Calculated properties

- wurtzite GaN (P63mc), Cu on Ga's site, charge 0, spin 1, about Cs symmetry, nucleus: Ga with 4 N at 1.94 to 1.95 Å, 3.23 Å from the atom with the most spin, mean of 2 alike: DD-PBE0 on HSE06 geometries ⁶⁹Ga nuclear quadrupole coupling eQV_zz/h -3.64 MHz, N↑ − N↓ in the atom's Voronoi cell 0.000 electrons
- monoclinic gallium sesquioxide, oxygen vacancy, charge +1, spin 1/2, on the O site with 3 Ga at a mean 1.91 Å, about Cs symmetry, nucleus: Ga with 3 O at 1.84 to 1.87 Å, with the most spin: DD-PBE0 on HSE06 geometries (remark: this charge is never the stable one) ⁶⁹Ga nuclear quadrupole coupling eQV_zz/h 23.7 MHz, N↑ − N↓ in the atom's Voronoi cell 0.452 electrons
- InGaZnO4 (P2/m), Tc on Ga's site, Ga and Zn ordered in rows, charge +3, spin 1/2, about Cs symmetry, nucleus: Ga with 4 O at 1.84 to 1.91 Å, 3.3 Å from the atom with the most spin: PBEsol on HSE06 geometries ⁶⁹Ga nuclear quadrupole coupling eQV_zz/h 11.0 MHz, N↑ − N↓ in the atom's Voronoi cell 0.008 electrons